Computed values

hexagonal KIr$_{3}$B$_{2}$ (space group P6/mmm), (10$\bar{1}$0) surface by r²SCAN -> E$_{surf}$ 1.73 J/m²